Calculated properties

## HfS2 (P-3m1) with 5.56% of the S sites occupied by As (1.7×10²¹ cm⁻³), layered bulk, neutral dopants in a periodic supercell, undoped r2SCAN+rVV10 lattice parameters, without SOC
LAK on r²SCAN+rVV10 geometries results
remark: not checked against measurements; its carriers are neither clearly free nor bound; the valence band edge is ill-defined
theoretical mean energy of the minority-spin As p level in the gap (above the valence band edge): 0.26 eV
theoretical bottom of the minority-spin As p level in the gap (above the valence band edge): -0.29 eV
theoretical top of the minority-spin As p level in the gap (above the valence band edge): 1.08 eV
filling of the minority-spin As p level in the gap: 62 %
share on As of the minority-spin As p level in the gap: 32 %